the gas-phase ion-pair formation e⁻ + GeH3(OMe) → GeH2(OMe)⁺ + H⁻ + e⁻ was studied in ωB97M-V//ωB97X-D3(BJ) (remark: not checked against measurements), where its thermochemical reaction threshold ΔE(0 K) equals 9.97 eV.
the gas-phase ion-pair formation e⁻ + TaF5(NMe3) → TaF5⁻ + NMe3⁺ + e⁻ was studied in PBE0-D3(BJ)//ωB97X-D3(BJ) (remark: not checked against measurements), where its thermochemical reaction threshold ΔE(0 K) equals 7.79 eV.
Within PBE0-D3(BJ)//ωB97X-D3(BJ), the gas-phase dissociative ionization e⁻ + ZnMe(NEtMe) → ZnMe + NEtMe⁺ (rearranged) + 2 e⁻ (remark: not checked against measurements) is found to have a thermochemical reaction threshold ΔE(0 K) of 8.12 eV.
the electron-induced loss of a singly charged chlorine cation from gas-phase ZrCl₄(NH₃) leaving neutral ZrCl₃(NH₃) and 2 free electrons was studied in B2GP-PLYP-D3(BJ)//ωB97X-D3(BJ) (remark: not checked against measurements), where its thermochemical reaction threshold ΔE(0 K) equals 17.72 eV.
the gas-phase dissociative ionization e⁻ + ZrCpCl2 → ZrCpCl + Cl⁺ + 2 e⁻ was studied in r2SCAN-D4//ωB97X-D3(BJ) (remark: not checked against measurements), where its thermochemical reaction threshold ΔE(0 K) equals 18.14 eV.
the gas-phase dissociative electron attachment e⁻ + YHEt2 → YEt2 + H⁻ was studied in CCSD(T)//ωB97X-D3(BJ) (remark: not checked against measurements), where its thermochemical reaction threshold ΔE(0 K) equals 2.42 eV.
Within PBE0-D3(BJ)//ωB97X-D3(BJ), the gas-phase dissociative ionization e⁻ + SiF3(OSiMe3) → SiF3⁺ + OSiMe3 + 2 e⁻ (remark: not checked against measurements) is found to have a thermochemical reaction threshold ΔE(0 K) of 15.25 eV.
Within ωB97M-V//ωB97X-D3(BJ), the gas-phase dissociative electron attachment e⁻ + Ti(GeH3)Cl3 → Ti(GeH3)Cl2 + Cl⁻ (remark: not checked against measurements) is found to have a thermochemical reaction threshold ΔE(0 K) of 0.48 eV.
the electron-induced heterolytic dissociation RhBr(CO)₂ → RhBr(CO)⁻ + CO⁺ in the gas phase was studied in PBE0-D3(BJ)//ωB97X-D3(BJ) (remark: not checked against measurements), where its thermochemical reaction threshold ΔE(0 K) equals 13.18 eV.
the ZnF⁻ + NH₂ channel of dissociative attachment to ZnF(NH₂) in the gas phase was studied in r2SCAN-D4//ωB97X-D3(BJ) (remark: not checked against measurements), where its thermochemical reaction threshold ΔE(0 K) equals 1.47 eV.
the gas-phase ion-pair formation e⁻ + Hf(MeCp)(NMe2)2 → Hf(MeCp)(NMe2)⁺ (rearranged) + NMe2⁻ + e⁻ was studied in r2SCAN-D4//ωB97X-D3(BJ) (remark: not checked against measurements), where its thermochemical reaction threshold ΔE(0 K) equals 8.75 eV.
the gas-phase ion-pair formation e⁻ + SiF(NMe2)2 → Si(NMe2)2⁺ + F⁻ + e⁻ was studied in ωB97M-V//ωB97X-D3(BJ) (remark: not checked against measurements), where its thermochemical reaction threshold ΔE(0 K) equals 8.75 eV.
Within ωB97M-V//ωB97X-D3(BJ), the gas-phase dissociative ionization e⁻ + TiF(NMe2) → Ti(NMe2)⁺ + F + 2 e⁻ (remark: not checked against measurements) is found to have a thermochemical reaction threshold ΔE(0 K) of 12.31 eV.
the gas-phase dissociative electron attachment e⁻ + Ta(NEt)Cl3 → Ta(NEt)Cl2⁻ + Cl was studied in ωB97M-V//ωB97X-D3(BJ) (remark: not checked against measurements), where its thermochemical reaction threshold ΔE(0 K) equals 3.40 eV.
the gas-phase dissociative ionization e⁻ + MoCp(OH) → Mo(OH) + Cp⁺ + 2 e⁻ was studied in CCSD(T)//ωB97X-D3(BJ) (remark: not checked against measurements; a large triples correction), where its thermochemical reaction threshold ΔE(0 K) equals 12.65 eV.
Within ωB97M-V//ωB97X-D3(BJ), the gas-phase dissociative electron attachment e⁻ + Rh(Me-amd)(cod) → Rh(Me-amd)⁻ + cod (Me-amd: N,N'-dimethylacetamidinato, cod: 1,5-cyclooctadiene) (remark: not checked against measurements; a ground state's spin is unsure) is found to have a thermochemical reaction threshold ΔE(0 K) of 3.28 eV.